Calculated properties

When orthorhombic bismuth metasilicate (100) covered by cubic platinum(100), lattice match 3 is calculated with r2SCAN+rVV10 with HSE06 band edges (remark: this method failed a lab check: a barrier's change between two metals on one substrate), the electron barrier is 1.40 eV and the hole barrier is 2.34 eV.

When monoclinic tantalum pentoxide (110) covered by monoclinic tantalum diarsenide (20-1) is calculated with r2SCAN+rVV10 with HSE06 band edges (remark: this method failed a lab check: a barrier's change between two metals on one substrate), the electron barrier is 1.91 eV and the hole barrier is 2.78 eV.

When orthorhombic neodymium scandate (101) covered by cubic LaZn(100) is calculated with r2SCAN+rVV10 with HSE06 band edges (remark: this method failed a lab check: a barrier's change between two metals on one substrate; 4f levels left out), the electron barrier is 1.42 eV and the hole barrier is 4.70 eV.

When Cmcm Pd3Te2(010) on P213 RuSi(110) is calculated with r2SCAN+rVV10 with HSE06 band edges (remark: this method failed a lab check: a barrier's change between two metals on one substrate), the electron barrier is 0.436 eV and the hole barrier is 0.260 eV.

We ran r2SCAN+rVV10 with HSE06 band edges on Pm-3m ThTe(110) on Pm-3m CsPbF3(110) (remark: this method failed a lab check: a barrier's change between two metals on one substrate) and found that its electron barrier is 1.07 eV and its hole barrier is 1.69 eV.

When monoclinic gallium oxide (100) covered by cubic rhodium(100) is calculated with r2SCAN+rVV10 with HSE06 band edges (remark: this method failed a lab check: a barrier's change between two metals on one substrate), the electron barrier is 0.641 eV and the hole barrier is 3.53 eV.

When cubic lanthanum aluminate (110) covered by tetragonal titanium aluminide (110) is calculated with r2SCAN+rVV10 with HSE06 band edges (remark: this method failed a lab check: a barrier's change between two metals on one substrate), the electron barrier is 0.951 eV and the hole barrier is 3.92 eV.

When orthorhombic zinc orthostannate (001) [spinel (100)] covered by monoclinic hafnium tritelluride (001) is calculated with r2SCAN+rVV10 with HSE06 band edges (remark: this method failed a lab check: a barrier's change between two metals on one substrate), the electron barrier is 1.29 eV and the hole barrier is 1.52 eV.

When tetragonal copper zinc germanium sulfide (001) covered by hexagonal magnesium(10-10) is calculated with r2SCAN+rVV10 with HSE06 band edges (remark: this method failed a lab check: a barrier's change between two metals on one substrate), the electron barrier is 0.791 eV and the hole barrier is 0.871 eV.

We ran r2SCAN+rVV10 with HSE06 band edges on monoclinic scandium tantalate (110) covered by hexagonal Ti2AlC(0001) (remark: this method failed a lab check: a barrier's change between two metals on one substrate) and found that its electron barrier is 0.929 eV and its hole barrier is 4.86 eV.

We ran r2SCAN+rVV10 with HSE06 band edges on an aluminum(110) contact to molybdenum diselenide monolayer (remark: this method failed a lab check: a barrier's change between two contacts, against spectra) and found that its electron barrier is 0.553 eV and its hole barrier is 1.25 eV.

We ran r2SCAN+rVV10 with HSE06 band edges on hexagonal SrAgP(0001) covered by cubic ruthenium aluminide (110), lattice match 3 (remark: this method failed a lab check: a barrier's change between two metals on one substrate) and found that its electron barrier is 0.610 eV and its hole barrier is 0.333 eV.

When hexagonal beryllium oxide (0001)A covered by hexagonal Ti2GaC(0001) is calculated with r2SCAN+rVV10 with HSE06 band edges (remark: this method failed a lab check: a barrier's change between two metals on one substrate), the electron barrier is 4.41 eV and the hole barrier is 5.18 eV.

When orthorhombic silver thioarsenate (110) covered by tetragonal tantalum phosphide (001) is calculated with r2SCAN+rVV10 with HSE06 band edges (remark: this method failed a lab check: a barrier's change between two metals on one substrate), the electron barrier is 0.972 eV and the hole barrier is 0.616 eV.

We ran r2SCAN+rVV10 with HSE06 band edges on cubic yttrium nitride (100) covered by tetragonal indium bismuthide (001) (remark: this method failed a lab check: a barrier's change between two metals on one substrate) and found that its electron barrier is 0.259 eV and its hole barrier is 0.806 eV.

We ran r2SCAN with HSE06 band edges on V on AlP(110) (remark: this method failed a lab check: a barrier's change between two contacts on one III–V crystal; this method failed a lab check: a barrier's change between two nitrides or other such compounds on Si or Ge) and found that its electron barrier is 0.529 eV and its hole barrier is 1.73 eV.

When monoclinic boron carbide (010) covered by cubic gold(111) is calculated with r2SCAN+rVV10 with HSE06 band edges (remark: this method failed a lab check: a barrier's change between two metals on one substrate), the electron barrier is 2.31 eV and the hole barrier is 1.48 eV.

When cubic SrN2O6(100) covered by cubic cobalt(100), lattice match 2 is calculated with r2SCAN+rVV10 with HSE06 band edges (remark: this method failed a lab check: a barrier's change between two metals on one substrate), the electron barrier is 0.722 eV and the hole barrier is 5.06 eV.

We ran r2SCAN+rVV10 with HSE06 band edges on orthorhombic Sr3Sn2O7(100) covered by monoclinic CuAl(001) (remark: this method failed a lab check: a barrier's change between two metals on one substrate) and found that its electron barrier is -0.0154 eV and its hole barrier is 4.15 eV.

When tetragonal potassium tetrafluoroaluminate (001) covered by cubic AuZn(100) is calculated with r2SCAN+rVV10 with HSE06 band edges (remark: this method failed a lab check: a barrier's change between two metals on one substrate), the electron barrier is 4.30 eV and the hole barrier is 5.40 eV.

When Be on Si(111) is calculated with r2SCAN with HSE06 band edges, the electron barrier is 0.761 eV and the hole barrier is 0.358 eV. Measurements on Be on Si find a Schottky barrier for electrons of 0.75 eV (lightly doped n-type, diode saturation current) and a Schottky barrier for holes of 0.56 eV (p-type).

When rhombohedral silver thioarsenite (11-20) covered by cubic platinum(110) is calculated with r2SCAN+rVV10 with HSE06 band edges (remark: this method failed a lab check: a barrier's change between two metals on one substrate), the electron barrier is 1.50 eV and the hole barrier is 0.274 eV.

When the magnesium/germanium(111) metal-semiconductor junction is calculated with r2SCAN with HSE06 band edges, the electron barrier is 0.526 eV and the hole barrier is 0.126 eV.

We ran r2SCAN+rVV10 with HSE06 band edges on orthorhombic yttrium orthoaluminate (110) covered by cubic YMg(111), lattice match 3 (remark: this method failed a lab check: a barrier's change between two metals on one substrate) and found that its electron barrier is 2.69 eV and its hole barrier is 4.67 eV.